TM run on Sc3Hf2ZrN6 [C2/m], (010) surface, 9.5 Å film (remark: doubtful: the k-mesh, or the interpolation on it, may be too coarse) finished: work function φ = 3.0 eV